Computed values

Formula & Space group & Theory & ε$_{1}$ at 633 nm & ε$_{2}$ at 633 nm \\
\hline
hexagonal MnPtGe (manganese platinum germanide) & P$\bar{6}$m2 & r²SCAN & 4.2 & 19 \\
tetragonal Ca$_{2}$Rh$_{4}$CuAs$_{3}$ (calcium rhodium copper arsenide) & P$\bar{4}$m2 & r²SCAN & -3.5 & 15 \\
cubic Li$_{4}$Cu$_{3}$AcF$_{12}$ (lithium copper actinium fluoride) & Im$\bar{3}$ & r2SCAN+U & 2.6 & 0.00 \\
hexagonal Cu-Ga compound Cu$_{2}$Ga & P$\bar{6}$2m & r²SCAN & -7.2 & 18 \\
orthorhombic Sc-Ag-Ga-Sn compound ScAgGaSn & Pmmm & r²SCAN & -5.8 & 25 \\
trigonal Ca$_{2}$YSe$_{3}$ (calcium yttrium selenide) & P$\bar{3}$m1 & r2SCAN+rVV10 & 0.98 & 0.93 \\
orthorhombic Ca-Ni-Ga compound CaNi$_{5}$Ga$_{2}$ & Immm & r²SCAN & -9.0 & 21 \\
rhombohedral Sr-Al-Sn compound Sr$_{2}$Al$_{3}$Sn & R$\bar{3}$m & r²SCAN & -9.6 & 18 \\
orthorhombic NdNiC$_{2}$ (neodymium nickel carbide) & Amm2 & r²SCAN & 4.5 & 13 \\
orthorhombic Ir-Pd-Al compound Ir$_{2}$PdAl$_{8}$ & Immm & r²SCAN & 2.4 & 24 \\
monoclinic In$_{4}$BiTe$_{2}$ (indium bismuth telluride) & C2/m & r2SCAN+rVV10 & 1.7 & 15 \\
tetragonal CaNiSi$_{3}$ (calcium nickel silicide) & I4mm & r²SCAN & 3.3 & 16 \\
tetragonal TbCr$_{2}$Si$_{2}$ (terbium chromium silicide) & I4/mmm & r²SCAN & 15 & 27 \\
orthorhombic MoCr$_{2}$C (molybdenum chromium carbide) & Cmcm & r²SCAN & 1.4 & 34 \\
tetragonal Zr-Ru-Ir compound ZrRuIr$_{2}$ & P4/mmm & r²SCAN & -6.5 & 23 \\
tetragonal GdScGe (gadolinium scandium germanide) & I4/mmm & r²SCAN & 6.3 & 21 \\
monoclinic La-Y-Mg compound La$_{8}$Y$_{2}$Mg & C2/m & r²SCAN & -11 & 21 \\
monoclinic Sr-Ag-Ga-Al compound Sr$_{2}$Ag$_{6}$GaAl & C2/m & r²SCAN & -10 & 13 \\
Rh4Ir3Zn & C2/m & r²SCAN & -31 & 44 \\
Ti3WGa2 & P4/mmm & r²SCAN & 8.1 & 27 \\
tetragonal Ti-Mo-Ga compound TiMoGa & I4/mmm & r²SCAN & -0.87 & 26 \\
rhombohedral Au$_{2}$GeSb & R$\bar{3}$m & r²SCAN & -27 & 23 \\
tetragonal BaAg$_{2}$BiS$_{4}$ (barium silver bismuth sulfide) & I$\bar{4}$2m & r2SCAN+rVV10 & 9.9 & 2.0 \\
tetragonal Pd-Cu-Au compound PdCu$_{12}$Au$_{3}$ & P4/mmm & r²SCAN & -12 & 11 \\